First-principles data

| Formula | Symmetry | Case | Theory | Remark | Result |
|---|---|---|---|---|---|
| ruthenium interstitial in amorphous SiBCN with 8% hydrogen | - | q = +2, EF = Eg/2 above the VBM, average of the lowest-energy sites of all cells | HSE06 on r2SCAN geometries | not checked against measurements; the glass is a bond-switching model; the guest binds to a flaw of the glass in some cells; the glass settled further in some cells | E_sol (ref. free Ru atom) -3.67 eV |
| the reaction SiHF3* → SiF3* + H* on Ru(0001) | - | - | optB88-vdW//rev-vdW-DF2 | the same calculation in rev-vdW-DF2 missed its lab check; it probably has a faster way to split; no saddle was found on the path | ΔE_max of the proposed path vs. adsorbed reactant 0.11 eV; barrier along the proposed path, relative to the gas-phase reactant -0.18 eV |
| low-density a-InGaZnO4 model with ρ = 4.75 g·cm⁻³ | - | In atom (with a share of the trapped electrons; neighbours O at 2.14, 2.16, 2.45 and 2.48 Å; nearest metal In at 2.97 Å; 2.95 Å from the defect) at interstitial H (charge -1; as a hydroxyl; nearest metals Zn at 2.5 Å, In at 2.8 Å, Ga at 2.9 Å, In at 2.9 Å and Ga at 3.5 Å) | r2SCAN | not checked against measurements; a learned potential made the glass; it may ionize in a larger cell; metals trap two of the electrons, and in HSE06 such forms are almost never as stable as charge +1; includes a lasting rearrangement of the glass; without the cell's charged background, about 0.2 eV higher per unit of positive charge; with the core hole its sign may differ | initial-state contribution to the In 1s binding energy shift from the average over In atoms in the defect-free film 0.21 eV; initial-state In 1s core-level binding energy shift relative to the same atom in the defect-free structure -0.20 eV |
| tetragonal (P42/nmc) HfO2 with Er on 6.25% of the cation sites and compensating vacancies on 1.56% of the O sites | - | stress-free, one quasi-random Hf30Er2O63 cell | r2SCAN+rVV10 | not checked against measurements; 4f levels left out | calculated Eg (counting any defect levels) 4.94 eV |
| gas-phase dissociative ionization e⁻ + TiPhCl3 → TiPhCl2 + Cl⁺ + 2 e⁻ | - | - | r2SCAN-D4//ωB97X-D3(BJ) | not checked against measurements | minimum energy thermochemically required for the reaction at 0 K 17.48 eV |
| gaseous Pt(C2H5)Cl2I(CO) | - | - | ωB97X-D3(BJ) | - | total dipole moment 5.00 D |
| Mo(110) (clean surface) | - | reaction [C4H9O3P]H* + HfCl4 → [C4H9O3P]HfCl3* + HCl at a full inhibitor layer of butylphosphonic acid (bound by BuPO3H2 → PC4H10O3* + ½ H2; 5.9 per nm²), less one molecule per cell,, A = 1.54 nm², P = 10 Pa | transition-state theory on optB88-vdW//r2SCAN+rVV10 | not checked against measurements; a higher saddle may lie on the way; a lower path may exist; the reference layer relaxed to a lower form; with estimated vibrations | Arrhenius activation energy referenced to the adsorbed state at 250 °C 2.39 eV; log10 of the first-order rate constant for reaction of the adsorbed species, in s⁻¹, at 250 °C -10.6; log10 of the reactive sticking probability at 250 °C -23.0 |
| Cu(111) (clean surface) | - | reaction Ru(EtCp)2 → Ru(EtCp)* + EtCp* (Ru(EtCp)2 = bis(ethylcyclopentadienyl)ruthenium) at a full inhibitor layer of 3-hexyne (bound by hexyne → C6H9* + ½ H2; 2.7 per nm²), 1.48 nm² supercell | rev-vdW-DF2//r2SCAN+rVV10 | not checked against measurements; a surface atom is drawn up, over an unknown barrier; from a constrained structure, not a true saddle | transition-state energy relative to the separated reactants 3.17 eV; activation barrier relative to the adsorbed state 3.74 eV; shift of the transition-state energy by the inhibitor, inhibited less uninhibited surface, each at its best site 3.07 eV |
| the Σ67 (972)[-111] symmetric tilt grain boundary in fcc Al | - | - | r2SCAN | not checked against measurements | ideal fracture energy referenced to plain, relaxed crystal surfaces 1.60 J/m2; bulk W_sep on the GB planes 2.23 J/m2 |
| gas-phase dissociative ionization e⁻ + Zn(allyl)2 → Zn(allyl) + allyl⁺ + 2 e⁻ | - | - | CCSD(T)//ωB97X-D3(BJ) | not checked against measurements | minimum energy thermochemically required for the reaction at 0 K 10.59 eV |
| bare Ir(111) slab | - | surface Ir atom (bonded to 9 Ir, and to S of the adsorbate; 0.1 Å above the adsorbate-free surface's top heavy atom) beside intact adsorbed H2S, θ = 0.98 nm⁻² | PBEsol ΔSCF on r2SCAN+rVV10 geometries | at best metastable, as a reacted form is lower | EB(Ir 4f7/2) (EF = 0, calibrated to one experimental line) 60.67 eV; Ir 4f7/2 chemical shift referenced to the substrate's own Ir 4f7/2 line -0.14 eV |
| gas-phase reaction cyclo[CH(SiCl3)CHCHCHCH] → cyclo[C(SiCl2)CHCHCHCH] + HCl | - | - | CCSD(T)//PBE0-D3(BJ) | not checked against measurements | enthalpy of reaction at 298 K 294.9 kJ/mol |
| methylated amorphous SiO2 with 2.8 Si-CH3/nm² and 1.4 OH/nm² (model of SiOCH) | - | reaction C4H11O3Si* + H* → C4H10 + H2O3Si* at a full inhibitor layer of butyltrihydroxysilane (bound by Si(nBu)(OH)3 → SiC4H11O3* + H*; 2.8 per nm²), 1.45 nm² supercell | optB88-vdW//r2SCAN+rVV10 | r2SCAN+rVV10 missed its lab check on layers' densities and losses; one patch of a glass that a learned potential made; the slab may have a lower form | ΔE‡ 2.61 eV; ΔE_rxn to the adsorbed products -0.80 eV; E_rxn, separated final state -0.18 eV; desorption energy E_des of the gas-phase product 0.62 eV |
| InN | P63mc | B on In's site at the inversion domain boundary of the type IDB* on (10-10), charge state 0 | HSE06 on r2SCAN geometries | not checked against measurements | E_seg at the site nearest the fault plane, negative for binding -0.175 eV |
| Si(111), with one H on each top Si atom | - | etch step (*Si)Ge(OH)3 → *Si(OH) + Ge(OH)2(g) (Ge(OH)2 leaving), 1.15 nm² cell | r2SCAN+rVV10 | - | bond distance of the new Si–O bond in the final state 1.66 Å |
| HfAu3 | Pmmn | structure optimized with r2SCAN, axes chosen so that b > c > a | r2SCAN | - | resistivity–mean free path product for transport along a, constant-λ approximation 16.2 ×10⁻¹⁶ Ω m²; b-axis ρ₀λ figure of merit in the constant-mean-free-path approximation 9.45 ×10⁻¹⁶ Ω m²; (ρ₀λ)_c, constant mean free path 22.2 ×10⁻¹⁶ Ω m²; resistivity times electron mean free path (same λ for all states, from the directional mean of the conductivity) 14.1 ×10⁻¹⁶ Ω m² |
| organosilicate glass (SiCOH) with CH2 as a quarter of its bridges (modelled as Si32C16O48H32) | - | reaction Si-C + HCl → Si-Cl + H-C of one molecule with one Si-C bond, at one 1.9 Å bond picked for a low product, with the attacked Si bonded to 1 O and 3 C, and the leaving C to 2 H and 2 Si at angles of 108°, 109° and 117° to the bond, at the transition state | r2SCAN+rVV10 | the glass is a bond-switching model | net Bader charge of the silicon atom under attack 2.85 e; net Bader charge on the departing C -1.22 e; net Bader charge on the reacting molecule's Cl -0.61 e; Bader effective charge of the H atom that undergoes transfer 0.25 e |
| CH3I adsorbed on CoSi2(110) exposing both Co and Si atoms | - | - | optB88-vdW//rev-vdW-DF2 | the same calculation in rev-vdW-DF2 missed its lab check | adsorption energy, with more negative values meaning stronger binding -0.86 eV; formation energy relative to CH4(g), HI(g) and H2(g) -0.23 eV |
| substrate-free ZrO2 film with a thickness of 3 cation layers, cut parallel to the (111) plane of the polar Pca21 crystal | - | polar axis [001], F-substituted surfaces, 4 O per 46 Å² on each face exchanged for 2 F apiece | one-shot HSE06 on r2SCAN+rVV10 orbitals and geometries | this method missed its lab check; it may have no barrier to the lower form; only metastable; the k-mesh can miss a band edge | bulk-referenced ionization potential of the positively polarized surface 10.02 eV; ionisation energy from the bulk band edge (polarisation's negative face) 10.53 eV |
| 4-cation-layer unsupported (101) slab of anatase TiO2 (space group I41/amd) | - | uncapped, biaxial strain: +2% | PBEsol on r2SCAN+rVV10 geometries | not checked against measurements | surface energy per unit area (mean of both faces, relative to the equally strained crystal) 0.63 J/m2; vacuum-level difference ΔE_vac between the two sides (absolute value) 0.00 eV |
| rutile TiO2 with 1 Sr for Ti and 1 O vacancy in 16 formula units | - | lowest arrangement found, stress-free, space group Cm, the ideal rutile cell's axes a ≤ b, single domain at 0 K and fixed strain | LDA | the same calculation in r2SCAN+rVV10 missed its lab check; the rutile cell is partly reconstructed; the rutile cell can't hold a distortion that may lower it; the cell is polar, so this may be a frozen ferroelectric's response; undoped rutile TiO2 comes out much too soft | mean static relative permittivity 133; static dielectric tensor component εaa 93.5; εb(0) 93.5; static dielectric constant along c 212 |
| clean NiAl(110) slab | - | Cl atom (bonded to B) of intact adsorbed BCl3, θ = 1.08 nm⁻² | r2SCAN on r2SCAN+rVV10 geometries | - | Q_Bader of Cl (ground state) -0.73 e; Bader charge of Cl with the core hole (hole charge included) -0.05 e; screening electrons gained by the adsorbate with the core hole (Bader count, which overstates charge transfer) 0.53 |
| polar orthorhombic (Pca21) ZrO2 with Sc on 6.25% of the cation sites and compensating vacancies on 1.56% of the O sites | - | (001) film at +1% biaxial strain, one quasi-random Zr30Sc2O63 cell, single domain, axis 1 the long one and 3 along the polarization as counted from fluorite | LDA | not checked against measurements | substrate-clamped piezoelectric constant d33,f in the out-of-plane direction -5.12 pm/V |
| one adsorbed Sn atom on an Ti(0001) substrate | - | before reaction with the surface | RPBE | the same calculation in r2SCAN+rVV10 missed its lab check; the slab's magnetism may be an artefact | adsorption energy relative to the isolated gas-phase atom (positive = exothermic) 3.78 eV |
| H_i in a-In-Ga-Zn-O (In:Ga:Zn = 2:3:1) | - | H attached to Zn at a distance of 1.56 Å, q = -1, no O closer to H than the one at 2.58 Å | r2SCAN | a learned potential made the glass; this method's wavenumbers just missed their lab check | top harmonic frequency among the H vibrations 1723 1/cm; net charge on H by Bader partitioning -0.41 e |
| Mn_Ti–V_O pair at a (100)-oriented 180° domain wall of tetragonal PbTiO3 | - | SrTiO3-clamped a and b, pair at (0.5, 0.5, 0.5) and (0.5, 0.5, 0) of nonpolar parent cell, total charge 0, DW area 65 Å²/pair, moving DW kept flat | HSE06 on r2SCAN+rVV10 geometries | not checked against measurements; the defect partly reverses its neighbours; the wall slides freely from some places; may not be converged with the cell's length | Ea for domain-wall motion past the defect (overall, easy direction) 0.516 eV; largest overall uphill energy for the domain wall to get past the defect, harder of the two directions 0.774 eV |
| perovskite SrTiO3 with 1 Zn and 2 Ta both substituting for Ti per 8 formula units | - | zero-stress geometry in P1, lowest-energy atomic arrangement found, axes chosen so that apc ≤ bpc ≤ cpc | PBEsol | not checked against measurements; omits the quantum motion that keeps real SrTiO3 non-polar; includes local shifts around the defects | average polar displacement of Ti along a 0.005 Å; average b-axis polar displacement of titanium atoms 0.012 Å; average c-axis polar displacement of titanium atoms 0.096 Å |
| zinc-blende GaAs | F-43m | Ge on As's site, charge -1 | r2SCAN | such values missed their lab check, which had only other elements; one k-point can split like atoms by about 0.3 eV | mean initial-state Ga 2p binding energy shift of 4 atoms at 2.4 Å from the defect centre, relative to the pristine crystal -0.65 eV |
| one Ni atom adsorbed on 2% biaxially tensile-strained free-standing pristine monolayer 1H-MoS2 | - | - | RPBE on r2SCAN+rVV10 geometries | the same calculation in r2SCAN+rVV10 missed its lab check | binding energy at the most stable site, relative to the free atom (positive = bound) 2.73 eV; transition-state energy for penetration relative to the free atom 0.29 eV |
| bond-breaking step that turns adsorbed CH3CH(CH3)NCHCHNC(CH3)CH3 into adsorbed CH3CH(CH3)NCHCHNC(CH2)CH3 plus hydrogen adatom on Ni/Si-terminated NiSi(111) | - | - | harmonic transition-state theory on rev-vdW-DF2 | this method missed its lab check on barriers; the surface itself rearranges | 200 °C forward rate constant, log10(k/s⁻¹) 5.0; 300 °C forward rate constant, log10(k/s⁻¹) 6.4; 400 °C forward rate constant, log10(k/s⁻¹) 7.4 |
| alpha-Al2O3 | - | germanium substitutional on aluminum adjacent to a vacancy on the oxygen sublattice, charge 0, spin 1/2, about C1 symmetry, nucleus: O with 3 Al at 1.84 to 1.97 Å and 1 Ge at 1.95 Å, 1.95 Å from the atom with the most spin | PBEsol on HSE06 geometries | - | Fermi contact hyperfine coupling a_iso of ¹⁷O -54.0 MHz; ¹⁷O anisotropic HFCC A_aniso (A∥ = A_iso + 2A_aniso) -7.68 MHz; site spin magnetisation (Voronoi-cell integration) 0.048 electrons |
| pair of neutral Ni and Pd atoms in vacuum | - | lowest electronic state found, relative to the separated-atom limit | scalar-relativistic CCSD(T) | not checked against measurements | interaction energy ΔE_int at 0.7 Å 571.8 eV; interaction energy ΔE_int at 0.8 Å 332.5 eV; interaction energy ΔE_int at 0.9 Å 202.2 eV; interaction energy ΔE_int at 1 Å 125.4 eV; interaction energy ΔE_int at 1.1 Å 78.35 eV; interaction energy ΔE_int at 1.2 Å 48.49 eV |